Relaxed structures from a DFT study of gaseous WO2(OtBu)2; name: bis(tert-butoxo)dioxotungsten

They can include metastable forms and fragments. An ion may have rearranged or come apart. Learned potentials proposed many of the starting structures.

The neutral form of WO2(OtBu)2 (8 C, 18 H, 4 O and 1 W atoms, singlet), relaxed in ωB97X-D3(BJ):
31
pbc="F F F"
W 1.151 1.022 -0.186
O 2.798 0.712 0.154
O 0.961 2.621 -0.758
C 2.244 -1.437 -2.594
C 0.916 -1.499 -1.844
C -0.205 -2.04 -2.726
C 1.041 -2.298 -0.547
O 0.533 -0.139 -1.509
H 3.026 -0.997 -1.956
H 2.565 -2.448 -2.888
H 2.141 -0.824 -3.501
H 0.017 -3.073 -3.037
H -0.316 -1.417 -3.626
H -1.16 -2.036 -2.179
H 0.096 -2.267 0.017
H 1.281 -3.35 -0.763
H 1.848 -1.893 0.085
C -0.713 2.791 2.352
C -1.047 1.383 1.864
C -1.536 0.493 3.003
C -2.048 1.413 0.709
O 0.183 0.776 1.389
H -0.315 3.4 1.526
H -1.616 3.284 2.743
H 0.038 2.747 3.154
H -1.73 -0.527 2.637
H -2.467 0.895 3.431
H -0.777 0.44 3.798
H -2.217 0.396 0.321
H -1.68 2.052 -0.11
H -3.013 1.821 1.044

The cation of WO2(OtBu)2 (8 C, 18 H, 4 O and 1 W atoms, charge +1, doublet), relaxed in ωB97X-D3(BJ):
31
pbc="F F F"
W 0.085 -1.225 0.136
O -0.219 -1.219 1.791
O 0.317 -3.049 -0.223
C -2.766 1.017 0.317
C -2.751 -0.161 -0.644
C -3.47 -1.384 -0.095
C -3.191 0.209 -2.05
O -1.305 -0.56 -0.783
H -3.801 1.368 0.443
H -2.388 0.727 1.31
H -2.168 1.853 -0.076
H -4.544 -1.163 0
H -3.096 -1.653 0.906
H -3.359 -2.244 -0.773
H -2.597 1.048 -2.44
H -3.096 -0.649 -2.731
H -4.248 0.516 -2.025
C 2.264 1.508 1.18
C 2.786 0.334 0.366
C 3.431 -0.743 1.225
C 3.652 0.759 -0.807
O 1.573 -0.302 -0.258
H 1.596 1.168 1.987
H 3.112 2.031 1.647
H 1.733 2.226 0.537
H 4.346 -0.343 1.686
H 2.76 -1.06 2.039
H 3.711 -1.616 0.617
H 4.564 1.239 -0.425
H 3.947 -0.111 -1.413
H 3.122 1.48 -1.446

The anion of WO2(OtBu)2 (8 C, 18 H, 4 O and 1 W atoms, charge -1, doublet), relaxed in ωB97X-D3(BJ):
31
pbc="F F F"
W 0.356 -0.091 -1.079
O -0.274 -1.288 -2.18
O 1.569 0.951 -1.774
C -2.656 1.294 -1.79
C -1.906 1.848 -0.57
C -1.12 3.109 -0.958
C -2.905 2.176 0.548
O -1.021 0.878 -0.045
H -3.17 0.358 -1.519
H -1.954 1.059 -2.605
H -3.401 2.018 -2.164
H -0.363 2.864 -1.719
H -1.787 3.894 -1.355
H -0.591 3.503 -0.076
H -3.455 1.265 0.835
H -3.63 2.946 0.232
H -2.363 2.54 1.435
C 1.292 -3.158 0.402
C 1.779 -1.813 0.96
C 1.924 -1.899 2.486
C 3.129 -1.437 0.332
O 0.812 -0.813 0.704
H 2.018 -3.965 0.602
H 1.131 -3.081 -0.685
H 0.328 -3.425 0.864
H 0.947 -2.132 2.938
H 2.259 -0.928 2.884
H 2.65 -2.676 2.782
H 3.046 -1.38 -0.765
H 3.909 -2.175 0.588
H 3.445 -0.444 0.689

The neutral form of WO(OtBu)2 (8 C, 18 H, 3 O and 1 W atoms, singlet), relaxed in ωB97X-D3(BJ):
30
pbc="F F F"
W 0.54 -0.113 -0.242
O 2.057 -0.431 -0.922
C -0.044 -3.038 -2.072
C -1.252 -2.453 -1.345
C -1.796 -3.418 -0.295
C -2.338 -2.017 -2.326
O -0.833 -1.269 -0.64
H 0.367 -2.309 -2.787
H 0.75 -3.298 -1.354
H -0.33 -3.947 -2.623
H -1.009 -3.677 0.429
H -2.152 -4.344 -0.774
H -2.636 -2.959 0.249
H -3.178 -1.554 -1.786
H -2.716 -2.884 -2.888
H -1.934 -1.283 -3.04
C 0.828 2.362 2.954
C 1.026 2.5 1.446
C 0.33 3.744 0.9
C 2.505 2.474 1.07
O 0.379 1.365 0.84
H -0.244 2.336 3.199
H 1.288 3.213 3.479
H 1.293 1.432 3.316
H -0.744 3.72 1.14
H 0.443 3.795 -0.194
H 0.769 4.652 1.342
H 2.977 1.546 1.427
H 2.626 2.523 -0.023
H 3.03 3.331 1.52

The cation of WO(OtBu)2 (8 C, 18 H, 3 O and 1 W atoms, charge +1, doublet), relaxed in ωB97X-D3(BJ):
30
pbc="F F F"
W 0.084 0.639 -1.032
O 1.608 0.747 -1.725
C -2.055 -2.753 -2.042
C -0.663 -2.413 -1.532
C 0.415 -2.575 -2.592
C -0.324 -3.119 -0.228
O -0.716 -0.959 -1.194
H -2.815 -2.557 -1.272
H -2.297 -2.174 -2.946
H -2.092 -3.822 -2.3
H 0.17 -1.998 -3.497
H 0.491 -3.635 -2.876
H 1.398 -2.255 -2.214
H 0.664 -2.807 0.145
H -0.293 -4.205 -0.402
H -1.085 -2.915 0.54
C 0.951 1.454 2.57
C 0.417 2.454 1.555
C -0.751 3.269 2.087
C 1.511 3.311 0.938
O -0.152 1.629 0.447
H 0.149 0.795 2.933
H 1.364 1.999 3.432
H 1.759 0.844 2.137
H -1.549 2.614 2.464
H -1.162 3.927 1.306
H -0.4 3.9 2.917
H 2.307 2.689 0.5
H 1.101 3.977 0.163
H 1.966 3.94 1.718

The anion of WO(OtBu)2 (8 C, 18 H, 3 O and 1 W atoms, charge -1, doublet), relaxed in ωB97X-D3(BJ):
30
pbc="F F F"
W 1.4 -0.76 0.255
O 2.838 -0.895 -0.678
C -1.82 -1.012 -1.452
C -0.961 -2.234 -1.094
C -0.095 -2.638 -2.294
C -1.862 -3.404 -0.675
O -0.135 -1.931 0.007
H -2.401 -0.693 -0.572
H -1.162 -0.18 -1.747
H -2.519 -1.236 -2.278
H 0.577 -1.807 -2.56
H -0.714 -2.901 -3.17
H 0.533 -3.503 -2.028
H -1.242 -4.269 -0.392
H -2.542 -3.705 -1.491
H -2.466 -3.116 0.201
C 2.083 2.681 0.61
C 0.957 2.056 1.442
C 0.967 2.636 2.864
C -0.402 2.325 0.778
O 1.167 0.666 1.563
H 3.057 2.469 1.079
H 1.96 3.775 0.518
H 2.09 2.228 -0.394
H 1.932 2.416 3.348
H 0.17 2.168 3.465
H 0.812 3.729 2.858
H -0.4 1.904 -0.239
H -1.202 1.827 1.351
H -0.621 3.406 0.726
